LDA gives polar orthorhombic (Pca21) HfO₂ with Ce on 12.5% of the cation sites ((111) film at 0% biaxial strain, one quasi-random Hf28Ce4O64 cell, single domain, axis 1 the long one and 3 along the polarization as counted from fluorite) (remark: not checked against measurements) a piezoelectric stress coefficient e33 of -1.52 C/m², a piezoelectric stress coefficient e31 of -1.08 C/m², a piezoelectric stress coefficient e32 of -1.20 C/m², a piezoelectric stress coefficient e15 of -0.06 C/m² and a piezoelectric stress coefficient e24 of 0.73 C/m². r²SCAN predicts that a regular C-C bond with added O near the interface of SiO2 on the polar faces of 4H-SiC (model 4) (1.1 Å into the 4H-SiC from interface 1, the Si face, (0001), of 4H-SiC against SiO2) (remark: one site in one model; the passivant doesn't stay bonded at the defect; the defect moves or rebonds away from this site; includes a wider rearrangement of the stack; the same calculation in HSE06 missed its lab check) has a thermodynamic transition level ε(+2/0) relative to the 4H-SiC valence band maximum of 0.51 eV. ωB97M-V//ωB97X-D3(BJ) gives the gas-phase dissociative ionization e⁻ + AlMeCl → AlCl⁺ + CH3 + 2 e⁻ (remark: not checked against measurements) a thermodynamic threshold energy at 0 K of 10.61 eV. HSE06 on r²SCAN+rVV10 geometries gives polar Pca2₁ HfO₂ with cation-site V and anion-site N fractions of 3.12% and 1.56% respectively (stress-free, one quasi-random Hf31VO63N cell) (remark: not checked against measurements) a computed Eg (counting any defect levels) of 3.74 eV.